Computed values

| compound | functional | remark | result |
|---|---|---|---|
| CH$_2$CCH(ads) on Rh(211) | r2SCAN+rVV10//rev-vdW-DF2 | the same calculation in rev-vdW-DF2 missed its lab check; the slab's lower magnetic state isn't used | formation energy relative to CH$_4$(g) and H$_2$(g) 2.41 eV |
| CH2N adsorbed on Hf/N-terminated HfN(100) | rev-vdW-DF2 | this method missed its lab check; the program warned about an electronic state | reaction energy to form it from the gases CH$_4$, NH$_3$ and H$_2$ 1.14 eV |